{"formula": "step in which adsorbed CH3NC(CH2)NCH2 and adsorbed O react to give adsorbed CH3NC(CH2)NCH and adsorbed OH on Ru(10-11)", "xc": "rev-vdW-DF2", "remark": "not checked against measurements", "reaction energy at infinite separation of the adsorbed species [eV]": 0.30}
{"formula": "amorphous InGaZnO_x (In/Ga/Zn molar ratio 1/3/6)", "case": "O atom (bonded to 1 In, 1 Ga and 2 Zn; 3.56 Å from the defect) at an O vacancy (charge +2; the missing O was bonded to 2 Ga and 1 Zn; nearest metals Ga at 1.8 Å, Zn at 2.0 Å, Ga at 2.7 Å, Zn at 3.0 Å and Zn at 3.5 Å)", "xc": "LAK on r2SCAN geometries", "remark": "such values missed their lab check; a learned potential made the glass; includes a lasting rearrangement of the glass", "oxygen-17 quadrupolar coupling C_Q [MHz]": 2.48}
{"formula": "amorphous InGaZnO_x (In/Ga/Zn molar ratio 5/1/6)", "case": "O atom (bonded to 2 In, 1 Ga and 1 Zn at 1.89 to 2.33 Å), defect-free quenched configuration #3", "xc": "HSE06 on r2SCAN geometries", "remark": "such values missed their lab check; a learned potential made the glass", "oxygen-17 quadrupolar coupling C_Q [MHz]": 2.69}
{"formula": "amorphous oxide of In and Ga in the atomic ratio 1:1", "case": "O atom (bonded to 2 In and 2 Ga at 1.92 to 2.32 Å), defect-free quenched configuration #1", "xc": "HSE06 on r2SCAN geometries", "remark": "such values missed their lab check; a learned potential made the glass", "oxygen-17 quadrupolar coupling C_Q [MHz]": 3.60}
{"formula": "pristine iridium (111) substrate", "case": "C atom (in C3H9Si; bonded to 3 H and Si; one of 3 alike) of reacted SiMe3Cl (split into C3H9Si (on Ir) and Cl (on Ir)), surface concentration Γ = 0.98 nm⁻²", "xc": "PBEsol ΔSCF on r2SCAN+rVV10 geometries", "remark": "not checked against measurements; other products may be lower", "C 1s core-electron binding energy shift (ΔCEBE) from C attached to 3 H and one Si in an isolated Si(CH3)3Cl molecule after adding the work function of the surface without adsorbate [eV]": -1.65}
{"formula": "Si(001)-(2×1):H with rebonded SB steps", "case": "reaction SiH2(g) + H* → SiH3* (insertion in a surface bond) at a surface Si atom that is rebonded to a step, in-plane supercell area 4.73 nm²", "xc": "r2SCAN+rVV10", "remark": "a structure isn't fully relaxed", "zero-point correction to ΔE_rxn, from the separated reactants to the product [eV]": 0.15}
{"formula": "gas-phase ion-pair formation e⁻ + c-C4H2F4 → C4H2F3⁺ (SMILES F[C]1C=CC1(F)F) + F⁻ + e⁻", "case": "parent molecule: 3,3,4,4-tetrafluorocyclobutene", "xc": "B2GP-PLYP-D3(BJ)//ωB97X-D3(BJ)", "remark": "not checked against measurements", "0 K thermochemical threshold energy [eV]": 9.32}
{"formula": "O-site vacancy in 2:1 In:Ga amorphous oxide (cation atomic ratio)", "case": "average over samples", "xc": "HISS", "remark": "a learned potential made the glass; not checked against measurements; some of its traps are shallow in r2SCAN, and may ionise in a larger cell", "E_CBM − ε(+2/0), each charge state in its own ground-state site [eV]": -0.30}
{"formula": "gaseous Si(NiPr2)⁻", "case": "triplet, anion of: (diisopropylamido)silicon", "xc": "ωB97X-D3(BJ)", "remark": "a ground state's spin is unsure; more diffuse functions might bind the anion more", "Hirshfeld atomic charge of Si [e]": -0.54, "Hirshfeld charge on the diisopropylamido ligand [e]": -0.46, "net Hirshfeld spin population at the Si site": 1.61, "Hirshfeld spin population on the diisopropylamido ligand": 0.39}
{"formula": "wurtzite AlN", "sg": "P63mc", "case": "Pb on Al's site, charge +1, no free-carrier scattering, averaged over directions", "xc": "r2SCAN + T-matrix and Boltzmann transport", "remark": "this method missed its lab check on dopants that give free carriers; the defect's scattering is probably a little low", "lattice heat conductivity for 1 × 10¹⁷ defects per cubic centimetre at 300 K [W/(m·K)]": 340, "κ_lat(300 K) at a defect concentration of 1×10¹⁸ cm⁻³ [W/(m·K)]": 316, "lattice heat conductivity for 1 × 10¹⁹ defects per cubic centimeter at 300 K [W/(m·K)]": 246, "lattice contribution to the thermal conductivity at 300 K with 1 × 10²⁰ defects per cm³ [W/(m·K)]": 116, "lattice thermal conductivity κ_L (300 K, 1e21 defects/cm³) [W/(m·K)]": 28.5}
{"formula": "baddeleyite-type HfO2", "case": "Cd at the Hf position, spin-polarized, total moment 0 μB at charge state 0 and 1 μB at charge state -1", "xc": "HSE06 hybrid DFT", "remark": "a lower electronic state was found; one charge is never the lowest (negative U); such values missed their lab check", "energy released on relaxing charge state 0 from the equilibrium geometry of charge state -1 to its own [eV]": 2.29}
{"formula": "reaction Co(Me-amd)* + H* → Co* + HMe-amd* on Co(0001)", "case": "HMe-amd: N,N'-dimethylacetamidine, Me-amd: N,N'-dimethylacetamidinate", "xc": "harmonic transition-state theory on r2SCAN+rVV10//rev-vdW-DF2", "remark": "the same calculation in rev-vdW-DF2 missed its lab check on barriers; the saddle is only one stage's, and another may be higher; DFT didn't follow the whole path", "log10 of the forward reaction rate per site in s⁻¹ at unit coverages and 200 °C": -6.9, "log10 of the forward reaction rate per site in s⁻¹ at unit coverages and 300 °C": -3.4, "log10 of the forward reaction rate per site in s⁻¹ at unit coverages and 400 °C": -0.9, "log10 of the backward rate constant in site⁻¹ s⁻¹ at 300 °C and unit coverages": 1.9}
{"formula": "hydroxylated α-cristobalite SiO2(101) (single silanols, 4.9 OH/nm²)", "case": "O atom (in a molecule with no bond to the surface; bonded to C; accepting 2 H bonds from O) of intact adsorbed HCOOH, surface concentration Γ = 0.61 nm⁻²", "xc": "HSE06 ΔSCF on r2SCAN+rVV10 geometries", "remark": "its lab check passed, but had no case like this", "O 1s binding energy (referenced to the vacuum level of the adsorbate-free surface, calibrated to one measured line) [eV]": 538.71, "O 1s CLS relative to the substrate component [eV]": 0.76}
{"formula": "bare Cu(111)", "case": "HfCl4 adsorbed on a full inhibitor layer of HCOOH (bound by HCOOH → CHO2* + ½ H2; 6.7 per nm²), less one molecule per cell,, 1.48 nm² cell", "xc": "transition-state theory on optB88-vdW//r2SCAN+rVV10", "remark": "not checked against measurements; with estimated vibrations", "Arrhenius activation energy E_a,des for desorption of the intact molecule, T = 250 °C [eV]": 2.02, "log10 of the rate coefficient for molecular desorption in s⁻¹ at 150 °C": -7.3, "log10 of the rate coefficient for molecular desorption in s⁻¹ at 250 °C": -2.7, "log10 of the rate coefficient for molecular desorption in s⁻¹ at 350 °C": 0.5}
{"formula": "gaseous (diisopropylamino)silane (SiH3(NiPr2))", "case": "N atom (bonded to 2 C and Si), isolated gas-phase molecule", "xc": "PBEsol ΔSCF on r2SCAN+rVV10 geometries", "N 1s core ionization energy (vacuum-level reference, calibrated using one measured peak) [eV]": 403.81, "E_B(N 1s) − E_B(N 1s of N bonded to 3 H in gas-phase NH3) [eV]": -1.71}
{"formula": "SiClCH2CHCH2 on the Si-terminated (111) surface of NiSi2", "xc": "r2SCAN+rVV10//rev-vdW-DF2", "remark": "the same calculation in rev-vdW-DF2 missed its lab check", "formation energy (gas-phase reference states: CH4, SiH4, HCl, H2) [eV]": 1.05}
{"formula": "a-TiO2 slab with 4.1 surface OH per nm²", "case": "dicarbonyl(cyclopentadienyl)(ethyl)ruthenium adsorbed, 1.46 nm² supercell, gas pressure 10 Pa", "xc": "transition-state theory on r2SCAN+rVV10", "remark": "not checked against measurements; one patch of a glass that a learned potential made", "log10 of the equilibrium fractional coverage by the intact molecule at 250 °C, ignoring reactions": -5.6}
{"formula": "Ga1 In1 O4 Zn1", "sg": "P2/m, #10", "case": "complex formed by Al at the Ga position and F at an interstitial site, Ga and Zn ordered in rows, charge 0, spin 1/2, about C1 symmetry, nucleus: F with 1 Al at 1.78 Å and 2 Zn at 1.97 to 2.13 Å, part of the defect, 2.18 Å from the atom with the most spin", "xc": "HSE06 hybrid DFT", "remark": "in a test radical the isotropic part was over 25% off the all-electron value", "principal value of A(¹⁹F) with the smallest magnitude [MHz]": -12.0, "¹⁹F hyperfine A-tensor eigenvalue with the second-largest absolute value [MHz]": -13.0, "largest-magnitude principal value of the ¹⁹F hyperfine tensor [MHz]": 256, "A_FC^core(¹⁹F) [MHz]": -60.0}
{"formula": "bare TiN(100) surface", "case": "reaction RuO4 → RuO3* + O* at a full inhibitor layer of pivalic acid (bound by tBuCOOH → C5H9O2* + ½ H2; 3.9 per nm²), 1.78 nm² supercell, gas pressure 10 Pa", "xc": "transition-state theory on r2SCAN+rVV10", "remark": "not checked against measurements; each molecule is taken to wait as the bound ion; from a constrained structure, not a true saddle; its electronic state is in doubt; the adsorbed precursor is ionized, so this holds only at about one per cell; the reference layer relaxed to a lower form; the top may be a constrained point on the way into the layer; with estimated vibrations", "Arrhenius activation energy referenced to the adsorbed state at 250 °C [eV]": 1.27, "log₁₀ of the Arrhenius prefactor for the surface reaction starting from the adsorbed state, in s⁻¹, at 250 °C": 12.1, "log10 of the rate constant from the adsorbed state in s⁻¹ at 250 °C": -0.2}
{"formula": "isolated neutral I–Lu diatomic system", "case": "vs. E_cm, classical scattering on the repulsive part of V(r), lowest state found", "xc": "scalar-relativistic Hartree-Fock", "remark": "not checked against measurements", "diffusion cross section at 100 eV [Å²]": 6.01, "diffusion cross section at 300 eV [Å²]": 3.73, "diffusion cross section at 1000 eV [Å²]": 2.08, "diffusion cross section at 3000 eV [Å²]": 1.16}
{"formula": "bare W(110)", "case": "C atom (bonded to 3 H and Si; one of 5 alike) of intact adsorbed SiMe3(NHSiMe3), coverage 0.88 per nm²", "xc": "RPBE ΔSCF on r2SCAN+rVV10 geometries", "remark": "not checked against measurements; at best metastable, as a reacted form is lower; the hole is probably overscreened in this small cell; a charge-transfer final state, so the main line may lie higher", "core-level C 1s binding-energy shift (relative to C bonded to 3 H and Si in gaseous SiMe3(NHSiMe3), after adding the adsorbate-free surface's work function) [eV]": 0.14}
{"formula": "Ni2 Si1", "sg": "Pnma, #62", "case": "antisite Ni on the Si sublattice", "xc": "PBEsol + dilute-defect thermodynamics with r2SCAN vibrations", "remark": "not checked against measurements", "log10 of the equilibrium defect concentration per lattice site at 400 °C in the stoichiometric crystal": -7.4, "log10 of the equilibrium defect concentration per lattice site at 400 °C with 0.2 at.% excess Ni": -2.7, "log10 of the equilibrium defect concentration per lattice site at 400 °C with 0.2 at.% excess Si": -20.6}
{"formula": "Co6 Ge6 Li1", "sg": "P6/mmm, #191", "case": "r2SCAN-relaxed structure", "xc": "r2SCAN + Boltzmann transport with a constant mean free path", "remark": "this method missed its lab check; the mean Hall coefficient's sign depends on the scattering that is assumed; the bands' parts of the mean Hall coefficient nearly cancel, so unequal scattering could change even its sign; so anisotropic that a polycrystal's value can lie far from the mean", "weak-field ordinary Hall coefficient at 295 K with the magnetic field along the a axis [×10⁻¹⁰ m³/C]": 0.522, "normal Hall coefficient at 295 K in a weak magnetic field parallel to c (negative for n-type conduction) [×10⁻¹⁰ m³/C]": 3.19, "direction-averaged ordinary low-field Hall coefficient R_H at 295 K (negative for electrons) [×10⁻¹⁰ m³/C]": 1.41}
{"formula": "Al2O3-on-In0.5Ga0.5As heterostructure with (110) substrate orientation", "case": "Al atom (bonded to 4 O at 1.75 to 1.78 Å; 1.8 Å into the amorphous Al2O3 from the interface) in a stack", "xc": "HSE06 hybrid DFT", "remark": "one small model of the interface; the alloy is an ordered stand-in", "net charge on Al from ground-state IAO population analysis [e]": 1.36}
{"formula": "InAs:Si (F-43m, N_Si = 6.6×10²⁰ cm⁻³, 3.7% of In sites)", "case": "periodic dopant array, charge state q = 0, cell fixed to the undoped r2SCAN+rVV10 lattice, no SOC", "xc": "HSE06 on r2SCAN geometries", "remark": "not checked against measurements", "relative band velocity at E_F (doped/undoped, with the dopant-array band-folding correction)": 0.95, "unfolded spectral weight at the Fermi level [%]": 76, "Si-projected weight of the band at E_F [%]": 4.4, "replaced-atom character of the undoped band at the Fermi surface [%]": 2.2}
{"formula": "Si-terminated fluorite CoSi2(111) / B20 CoSi(001) junction", "case": "bottom-up sequence, lattice matching 5:3 (surface cells), largest strain 2.5%, in-plane rotation of close-packed rows 7° per successive crystal", "xc": "DFT (PBEsol)", "remark": "the same calculation in r2SCAN missed its lab check; an idealized interface", "adhesion energy of CoSi on CoSi2 [J m⁻²]": 2.88}
{"formula": "SrCu2As2", "sg": "I4/mmm", "case": "r2SCAN structure", "xc": "HSE06 + Boltzmann transport with a constant mean free path", "remark": "not checked against measurements", "transverse ordinary magnetoresistance Δρ/ρ_0 (three-axis mean, B × mean free path = 100 T·nm) [%]": 0.80, "transverse ordinary magnetoresistance Δρ/ρ_0 (three-axis mean, B × mean free path = 1000 T·nm) [%]": 27, "orbital contribution to the longitudinal magnetoresistance at Bλ = 100 T nm, averaged over x, y and z [%]": 0.26, "orbital contribution to the longitudinal magnetoresistance at Bλ = 1000 T nm, averaged over x, y and z [%]": 7.5}
{"formula": "gas-phase dissociative electron attachment e⁻ + Rh(EtCp)(CO) → Rh(EtCp)⁻ + CO", "xc": "PBE0-D3(BJ)//ωB97X-D3(BJ)", "remark": "not checked against measurements; a ground state's spin is unsure", "0 K thermochemical threshold energy [eV]": 1.49}
{"formula": "ethanoic acid adsorbed on the clean (100) face of MgO", "case": "coverage 0.71 × 10¹⁴ cm⁻², molecular state", "xc": "rev-vdW-DF2//r2SCAN+rVV10", "remark": "at best metastable, as a reacted form is lower in r2SCAN+rVV10", "electronic adsorption energy ΔE_ads, exothermic negative [eV]": -0.49}
{"formula": "Si0.5Ge0.5(100)-2×1 surface with one chlorine atom bonded to each end of every dimer", "case": "PCl3 adsorbed, 1.22 nm² supercell, gas pressure 10 Pa", "xc": "transition-state theory on ωB97M-V//r2SCAN+rVV10", "remark": "not checked against measurements; one random arrangement of the alloy", "log10 of the equilibrium fractional coverage by the intact molecule at 250 °C, ignoring reactions": -9.3}
{"formula": "aqueous half-reaction [MnF(H2O)5]²⁺ + e⁻ ⇌ [MnF(H2O)5]⁺", "xc": "r2SCAN-D4/SMD//B3LYP-D4 with no outer waters and a literature proton hydration energy", "remark": "the same calculation in ωB97M-V/SMD missed its lab check; the method's mean absolute error on like measurements is 0.26 V", "standard potential E° vs. SHE [V]": 1.00}
{"formula": "decomposition SiHF* → SiH* + F* over MnP-structured RhSi (011), Si termination, axes b < a < c", "xc": "harmonic transition-state theory on optB88-vdW//rev-vdW-DF2", "remark": "the same calculation in rev-vdW-DF2 missed its lab check on barriers", "log₁₀ of the forward rate constant k_f (s⁻¹) at 200 °C": 7.7, "log₁₀ of the forward rate constant k_f (s⁻¹) at 300 °C": 8.5, "log₁₀ of the forward rate constant k_f (s⁻¹) at 400 °C": 9.1, "log10 of the backward rate constant in site⁻¹ s⁻¹ at 300 °C and unit coverages": 8.4}